## PdNb9As7 [P-6], (11-20)-oriented surface, terminated by 2 Nb, with As beneath
r2SCAN results
E_vac − E_F: 4.15 eV

## AlAu2Zr3 [Fd-3m], (1 1 0)-oriented surface, terminated by a half-occupied layer of Au, with Zr2Au2Al beneath
r2SCAN results
E_vac − E_F: 4.06 eV